r2SCAN meta-GGA gives Sr12Ag4Te15 [C2/m] a volume per atom of 36 Å³/atom.
RPBE predicts that orthorhombic Ni₃Pd₁₃(111) surface [Amm2] has a DFT-RPBE adsorption energy E_ads of H of -0.39 eV, a DFT-RPBE adsorption energy E_ads of S of -1.63 eV and a DFT-RPBE ΔΔE_ads(H − S) of 1.25 eV.